Calculated properties

RbAlHf2S5O [Amm2] was studied in SevenNet-l3i5+D3(BJ) (machine-learned potential) (remark: doubtful: the cell and its end members may not have kept one structure), where its ΔH_mix relative to RbAlHf₂O₆ (P4/mmm) and RbAlHf₂S₆ (P4/mmm) equals -26.19 meV per atom.